Formula; Symmetry; System; Functional; Remark; Result
Si3N4(0001) (β phase) covered by NH2 at 6.0 per nm² and NH at 6.0 per nm²; -; "etch step (*N)2SiF2 + HF(g) + HF(g) → (*N)SiF3 + *NH + HF(g) (HF breaking the Si-N back bond, with a second HF as the proton's relay; once the site has reacted with 1 HF; the site also has a dative bond to *NH2), 1.50 nm² surface cell"; rev-vdW-DF2//r2SCAN+rVV10; "not checked against measurements; other bonds change too"; reaction energy ΔE = E(separated products) − E(separated reactants), best site found -1.46 eV
hydroxylated monoclinic ZrO2(-111), with 4.5 bridging OH per nm²; -; "F atom (bonded to N; one of 3 alike) of intact adsorbed NF3, coverage 0.75 per nm²"; r2SCAN ΔSCF on r2SCAN+rVV10 geometries; "not checked against measurements; at best metastable, as a reacted form is lower; less sure, as electrons probably drifted into a level that the hole pulls down"; "F 1s BE shift (reference: F attached to N in NF3 vapor) -1.54 eV; F 1s core-level shift minus its initial-state part, relative to F bonded to N in gas-phase NF3 -1.96 eV"
gallium zinc oxide (amorphous, 1 Ga per 2 Zn); -; "Zn atom (bonded to 4 O; 3.60 Å from the defect) at interstitial H (charge +1; as a hydroxyl; nearest metals Zn at 2.4 Å, Ga at 2.4 Å, Zn at 2.5 Å, Zn at 2.7 Å and Ga at 2.9 Å)"; LAK on r2SCAN geometries; "such values missed their lab check; a learned potential made the glass"; ⁶⁷Zn C_Q 25.0 MHz
F-terminated Si(100)-(2×1) (one F per dimer atom); -; "etch step F2(g) → F (on a further Si) + F (on the site's neighbour Si and the site's own Si), with the surface's Si-Si (the named bond) parted (the first reaction of F2 near the Si-Si back bond of (*Si)2(*SiF)SiF; biaxially strained by -2%), 1.14 nm² surface cell"; r2SCAN+rVV10; -; TS bond distance of the F–F bond cleaved in the reaction 1.44 Å
CHCHCHCHCCC adsorbed on Mo(110) precovered with 10.7 O per nm²; -; 1.12 nm² cell; RPBE//rev-vdW-DF2; "the same calculation in rev-vdW-DF2 missed its lab check on clean surfaces; the layer rearranges into a higher form than its reference, and a lower one may exist; the layer has a lower arrangement that the search missed"; "ΔEf [CH4(g)/H2(g) reference] 11.68 eV; E_ads − E_ads(clean surface), positive if weaker 3.62 eV"
zinc-blende GaAs; F-43m; interstitial Ti, charge +1, spin 3/2, about Td symmetry, nucleus: Ti with 4 Ga at 2.63 Å and 6 As at 2.85 Å, part of the defect and with the most spin; PBEsol on HSE06 geometries; "transition-metal guests' couplings missed their lab check; the orbital term is left out, and may be large"; axial component of the ⁴⁷Ti hyperfine tensor, (A∥ − a_iso)/2 0.00 MHz
the reaction CN* → C* + N* on Pt(111); -; -; harmonic transition-state theory on optB88-vdW//rev-vdW-DF2; "the same calculation in rev-vdW-DF2 missed its lab check on barriers; the saddle has no imaginary mode on a rigid slab; a much lower path may exist"; "log10 of the forward rate constant in s⁻¹ at 200 °C -5.7; log10 of the forward rate constant in s⁻¹ at 300 °C -2.6; log10 of the forward rate constant in s⁻¹ at 400 °C -0.4; 300 °C reverse rate constant per site at unit coverages, log10(k/s⁻¹) -1.9"
interstitial oxygen at the (10-11) twin boundary in TaN (WC structure type); -; 1 solute atom per 0.90 nm²; DFT (r2SCAN); not checked against measurements; "Rice-Wang change in cleavage work per impurity atom (negative when embrittling), impurity at its minimum-energy site on either cleaved surface -2.62 eV; ΔW_sep (solute at its lowest-energy fracture-surface site) -0.46 J/m²; surface segregation energy from an interstitial site in bulk TaN, solute at its most stable site on either fracture surface (negative if bound) -5.85 eV"